Crystal & Space group & experiment & Method & Result \\
\hline
Ge3N6P2Sn3 & P-6, #174 & - & GGA-PBE & crystallographic density D_x 4.736 g/cm3; average nearest-neighbor distance ⟨d_NN⟩ 1.992 angstrom; unit-cell edge length a 9.396 angstrom; c-axis length 3.302 angstrom; average distance between N and its 3 nearest neighbours 1.976 angstrom; average distance between P and its 3 nearest neighbours 2.426 angstrom \\
Ge2Si9Sn & Cm, #8 & - & GGA-PBEsol & crystallographic density D_x 3.331 g/cm3; average nearest-neighbor distance ⟨d_NN⟩ 2.375 angstrom; unit-cell edge length a 6.807 angstrom; length of lattice vector b 11.79 angstrom; c-axis length 6.806 angstrom; angle β between the conventional lattice vectors a and c 109.4 deg \\
Sb4SeS3I4 & Pm & - & PBE+D3(BJ) & crystallographic density D_x 5.523 g/cm3; average nearest-neighbor distance ⟨d_NN⟩ 2.738 angstrom; unit-cell edge length a 8.491 angstrom; length of lattice vector b 4.069 angstrom; c-axis length 10.18 angstrom; angle β between the conventional lattice vectors a and c 90.62 deg \\
HfS6Zr & Pm, #6 & - & PBE+D3(BJ) & crystallographic density D_x 4.786 g/cm3; average nearest-neighbor distance ⟨d_NN⟩ 2.335 angstrom; unit-cell edge length a 5.064 angstrom; length of lattice vector b 3.591 angstrom; c-axis length 8.884 angstrom; angle β between the conventional lattice vectors a and c 97.07 deg \\
BaCaPd4As4 & I4/mmm & - & r²SCAN & crystallographic density D_x 7.250 g/cm3; average nearest-neighbor distance ⟨d_NN⟩ 2.719 angstrom; unit-cell edge length a 6.097 angstrom; c-axis length 11.12 angstrom; average distance between Ba and its 16 nearest neighbours 3.436 angstrom; average distance between Ca and its 16 nearest neighbours 3.436 angstrom \\
C2Si2Sn & Cm, #8 & - & r²SCAN & crystallographic density D_x 4.590 g/cm3; average nearest-neighbor distance ⟨d_NN⟩ 1.932 angstrom; unit-cell edge length a 20.25 angstrom; length of lattice vector b 2.904 angstrom; c-axis length 4.937 angstrom; angle β between the conventional lattice vectors a and c 97.55 deg \\
Cs4Se5Te & Cm, #8 & - & GGA-PBE & crystallographic density D_x 4.252 g/cm3; average nearest-neighbor distance ⟨d_NN⟩ 2.961 angstrom; unit-cell edge length a 11.84 angstrom; length of lattice vector b 8.176 angstrom; c-axis length 8.504 angstrom; angle β between the conventional lattice vectors a and c 91.28 deg \\
Pd2GeSi & Pm & - & GGA-PBEsol & crystallographic density D_x 8.579 g/cm3; average nearest-neighbor distance ⟨d_NN⟩ 2.463 angstrom; angle β between the conventional lattice vectors a and c 90.14 deg; average distance between Pd and its 10 nearest neighbours 2.694 angstrom \\
Nb8C3N3 & C222 & - & DFT-LDA & crystallographic density D_x 8.218 g/cm3; average nearest-neighbor distance ⟨d_NN⟩ 2.142 angstrom; unit-cell edge length a 6.178 angstrom; length of lattice vector b 8.695 angstrom; c-axis length 6.180 angstrom; average distance between N and its 6 nearest neighbours 2.169 angstrom \\
In2Ga2SbP3 & Cmm2 & - & DFT-LDA & crystallographic density D_x 5.030 g/cm3; average nearest-neighbor distance ⟨d_NN⟩ 2.446 angstrom; unit-cell edge length a 8.110 angstrom; length of lattice vector b 8.182 angstrom; c-axis length 5.809 angstrom; average distance between In and its 4 nearest neighbours 2.575 angstrom \\
S2SeTe3Zn6 & P31m, #157 & - & GGA-PBEsol & crystallographic density D_x 5.302 g/cm3; average nearest-neighbor distance ⟨d_NN⟩ 2.418 angstrom; unit-cell edge length a 7.045 angstrom; c-axis length 6.690 angstrom; average distance between Se and its 4 nearest neighbours 2.502 angstrom; average distance between S and its 4 nearest neighbours 2.382 angstrom \\
Cd3PbSe4 & Pm-3m, #221 & - & GGA-PBE & crystallographic density D_x 7.072 g/cm3; average nearest-neighbor distance ⟨d_NN⟩ 2.934 angstrom; unit-cell edge length a 5.867 angstrom; average distance between Pb and its 6 nearest neighbours 2.934 angstrom; average distance between Cd and its 6 nearest neighbours 2.934 angstrom \\
LiO3Ta & R-3c, #167 & a = 5.22, c = 13.763 Å (trigonal); LiO3Ta (trigonal, R3c): density = 7.45 g/cm³ (single crystal, 298 K) & GGA-PBEsol & crystallographic density D_x 7.367 g/cm3; average nearest-neighbor distance ⟨d_NN⟩ 1.973 angstrom; unit-cell edge length a 5.190 angstrom; c-axis length 13.68 angstrom; average distance between Li and its 3 nearest neighbours 1.971 angstrom \\
O2Zr & P4_2/nmc, #137 & density = 6.1 g/cm³ (tetragonal, high-temperature form) & GGA-PBE & crystallographic density D_x 5.908 g/cm3; average nearest-neighbor distance ⟨d_NN⟩ 2.077 angstrom; average distance between Zr and its 4 nearest neighbours 2.077 angstrom \\
BaN2O12Si6Sr2 & P-3, #147 & - & r²SCAN & crystallographic density D_x 3.867 g/cm3; average nearest-neighbor distance ⟨d_NN⟩ 1.760 angstrom; unit-cell edge length a 7.465 angstrom; c-axis length 6.237 angstrom; average distance between Ba and its 6 nearest neighbours 2.780 angstrom; average distance between Sr and its 6 nearest neighbours 2.749 angstrom \\
Sn2W & P6_222, #180 & - & r²SCAN & crystallographic density D_x 12.00 g/cm3; average nearest-neighbor distance ⟨d_NN⟩ 2.903 angstrom; unit-cell edge length a 5.198 angstrom; c-axis length 7.472 angstrom; average distance between W and its 10 nearest neighbours 2.962 angstrom \\
Au3PS3 & R3c, #161 & - & GGA-PBEsol & crystallographic density D_x 8.372 g/cm3; average nearest-neighbor distance ⟨d_NN⟩ 2.235 angstrom; unit-cell edge length a 10.49 angstrom; c-axis length 8.974 angstrom; average distance between P and its 3 nearest neighbours 2.187 angstrom \\
GeO16Si6Sn & C2, #5 & - & r²SCAN & crystallographic density D_x 2.857 g/cm3; average nearest-neighbor distance ⟨d_NN⟩ 1.633 angstrom; unit-cell edge length a 15.78 angstrom; length of lattice vector b 7.110 angstrom; c-axis length 7.139 angstrom; angle β between the conventional lattice vectors a and c 116.7 deg \\
GePd3PtSi3Zr4 & Pm, #6 & - & GGA-PBE & crystallographic density D_x 8.540 g/cm3; average nearest-neighbor distance ⟨d_NN⟩ 2.595 angstrom; unit-cell edge length a 6.667 angstrom; length of lattice vector b 3.935 angstrom; c-axis length 7.680 angstrom; angle β between the conventional lattice vectors a and c 90.19 deg \\
Ge2O8SiSn & C2, #5 & - & r²SCAN & crystallographic density D_x 3.849 g/cm3; average nearest-neighbor distance ⟨d_NN⟩ 1.712 angstrom; unit-cell edge length a 7.043 angstrom; length of lattice vector b 7.012 angstrom; c-axis length 7.339 angstrom; angle β between the conventional lattice vectors a and c 90.20 deg \\
O2TiZr & P321, #150 & - & GGA-PBE & crystallographic density D_x 5.995 g/cm3; average nearest-neighbor distance ⟨d_NN⟩ 2.112 angstrom; unit-cell edge length a 5.185 angstrom; c-axis length 6.107 angstrom; average distance between Ti and its 3 nearest neighbours 2.141 angstrom; average distance between Zr and its 3 nearest neighbours 2.169 angstrom \\
BaHfO6SrTi & Pmmm, #47 & - & GGA-PBE & crystallographic density D_x 6.714 g/cm3; average nearest-neighbor distance ⟨d_NN⟩ 2.179 angstrom; unit-cell edge length a 4.094 angstrom; length of lattice vector b 5.749 angstrom; c-axis length 5.751 angstrom; average distance between Ti and its 5 nearest neighbours 1.994 angstrom \\
HfO8Ti2Zr & P-1, #2 & - & GGA-PBE & crystallographic density D_x 5.808 g/cm3; average nearest-neighbor distance ⟨d_NN⟩ 1.987 angstrom; unit-cell edge length a 4.782 angstrom; length of lattice vector b 5.662 angstrom; c-axis length 5.677 angstrom; average distance between Ti and its 6 nearest neighbours 1.993 angstrom \\
BaSr & Pm-3m & - & GGA-PBEsol & crystallographic density D_x 3.396 g/cm3; average nearest-neighbor distance ⟨d_NN⟩ 4.149 angstrom; average distance between Sr and its 8 nearest neighbours 4.149 angstrom; average distance between Ba and its 8 nearest neighbours 4.149 angstrom \\